Simulation summary

formula  symmetry  system  functional  remark  ionization energy [eV]
tetragonal SiSe₂  P4̄m2  freestanding sheet, 1 monolayer  LDA+SOC  -  4.99
orthorhombic In₃Al₂N₂P₃(010) surface  Imm2  thickness t = 7.7 Å  TASK  -  4.86
Mg₂MnI₆  -  freestanding sheet  GGA-PBEsol  -  5.69
rhombohedral Mg₂Cd₃SSe₄(112̄0) surface  R3m  thickness t = 8.4 Å  HISS  -  6.81
Mn2As2O7  C2/m  (110) surface, 15.7 Å film  HLE17  not the ground state  8.11
cubic Eu₂RuH₆(110) surface  Fm3̄m  thickness t = 5.2 Å  HSE06 hybrid DFT  -  3.55
rhombohedral InAl₂BAs₄(112̄0) surface  R3m  thickness t = 9.8 Å  r2SCAN meta-GGA  -  4.99
tetragonal AgCd₂AlS₄(100) surface  I4̄2m  thickness t = 11.5 Å  DFT-LDA  -  6.27
tetragonal CdHgS₂(100) surface  P4̄m2  thickness t = 14.5 Å  r2SCAN meta-GGA  -  5.95
orthorhombic InSb₃S₆  Cmc2₁  freestanding sheet, 1 monolayer  r2SCAN meta-GGA  -  6.06
In2Ga2AlAs5  I-4m2  (100) surface, 8.2 Å film  GGA-PBEsol  -  4.96
Ga3Al2Sb5  C2  (100) surface, 9.7 Å film  GGA-PBEsol  -  4.80
triclinic Mn₂CuAs₂O₈(001) surface  P1̄  thickness t = 6.2 Å  HSE06 hybrid DFT  -  7.55
monoclinic SrMnZrN₃(010) surface  P2₁/m  thickness t = 9.9 Å  GGA-PBEsol  doubtful  3.23
rhombohedral NaCrSe₂(112̄0) surface  R3m  thickness t = 9.3 Å  rMS-RPBEl  -  4.22
BaPdSbO6  P312  (11-20) surface, 10.5 Å film  BLYP  -  6.50
tetragonal PdS(101) surface  P4₂/mmc  thickness t = 9.1 Å  HSE06 hybrid DFT  -  6.14
hexagonal MgPbSSe(112̄0) surface  P6̄m2  thickness t = 6.0 Å  SCAN  -  5.12
monoclinic KFeAgF₆(100) surface  C2  thickness t = 5.9 Å  HSE12  -  9.42
PbSn5Se6  C2/m  (010) surface, 19.0 Å film  HSE06 hybrid DFT  -  4.45
tetragonal Be₂SnSiP₄(100) surface  I4̄  thickness t = 5.2 Å  r2SCAN+rVV10  -  4.98
monoclinic GaAlNSb(010) surface  Cc  thickness t = 3.7 Å  HSE06 hybrid DFT  -  5.64
BaCaCdAsBi  Cmc21  (110) surface, 8.9 Å film  r2SCAN meta-GGA  -  3.43
tetragonal Sc₂MoO₆(001) surface  P4₂/mnm  thickness t = 18.5 Å  GGA-PBEsol  -  4.49
orthorhombic Cd₂HgTe₃(010) surface  Imm2  thickness t = 13.8 Å  r2SCAN meta-GGA  -  5.28
monoclinic Hf₂Zr₃S₇Se₃  Cm  freestanding sheet, 1 monolayer  rVV10  -  6.07
Ba5SnS6  C2/m  (010) surface, 6.6 Å film  r2SCAN meta-GGA  -  2.87
monoclinic Mg₂ZnN₂(100) surface  C2/m  thickness t = 9.3 Å  r2SCAN meta-GGA  -  4.74
rhombohedral Sn₂Se₃(101̄1) surface  R3̄c  thickness t = 5.8 Å  GGA-PBEsol  -  5.02
Li₂WO₄-IV(001) surface  C2/c  thickness t = 12.5 Å  r2SCAN meta-GGA  -  7.50
monoclinic Pt₄S₂Se₃Te₃  Cm  freestanding sheet, 1 monolayer  r2SCAN+D3(BJ)  doubtful  4.41
SrPtO3  R-3  (11-20) surface, 11.1 Å film  HISS  -  6.16